Calculated properties

Crystal; Space group; System; Theory; Remark; Result
stannite copper magnesium tin sulfide; -; (001) face, terminated by half a layer of Cu, with 2 S beneath, from the bulk band edges; r2SCAN meta-GGA; -; ionization potential (IP) 5.03 eV
aluminum nitride (AlN); -; silicon–carbon defect pair (Si_Al–C_N); r2SCAN meta-GGA; -; "complex binding energy for C_N⁺¹ + Si_Al⁺¹ ⇌ (C_N–Si_Al)⁺² (> 0 is attractive) -0.12 eV; complex binding energy for C_N⁰ + Si_Al⁺¹ ⇌ (C_N–Si_Al)⁺¹ (> 0 is attractive) 0.52 eV; complex binding energy for C_N⁻¹ + Si_Al⁺¹ ⇌ (C_N–Si_Al)⁰ (> 0 is attractive) 1.26 eV"
o-hafnium dioxide; Pca2₁; hafnium-site aluminum; HSE06 hybrid DFT; the host may rearrange around Al_Hf(+1); "(+1/0) charge transition level above the VBM 0.48 eV; donor ionization energy (+1/0) 5.61 eV"
Zr₃Al; Pm3̄m; (110) face, ZrAl-terminated, with 2 Zr beneath; r2SCAN meta-GGA; -; vacuum work function 3.60 eV
GaAl₂P₃; Cc; (010) face, GaAlP₂-terminated, with Al₂P₂ beneath, from the bulk band edges; HSE06 hybrid DFT; -; ionization potential (IP) 6.04 eV
Cu₂ZnGeTe₃S; Cm; copper vacancy; r2SCAN+rVV10 with HSE06 band edges; -; "acceptor ionization energy (0/−1) 0.05 eV; (0/−1) charge transition level below the CBM 0.44 eV"
beta-antimony(III,V) oxide; -; self-trapped hole; r2SCAN meta-GGA; -; "polaron stabilization energy 0.31 eV; Et − Ev 0.99 eV; lattice distortion energy 0.68 eV; hopping barrier 0.05 eV"
InAl₂P₃; Cc; phosphorus vacancy, crystallographic site 4a located at 0.14, 0.09, 0.39; r2SCAN with HSE06 band edges; -; "E_ZPL (hole capture, initial charge 0) 1.43 eV; Franck-Condon shift dFC for capture of a hole by a center of charge 0 0.39 eV; ⟨ħω⟩ (h⁺ capture, initial q = 0) 24 meV; lower bound on the Huang–Rhys factor S for hole capture in charge state 0 16.6; classical nonradiative hole-trapping barrier (defect charge 0 before capture) 0.69 eV; emission peak energy for radiative hole capture in charge state 0 1.04 eV"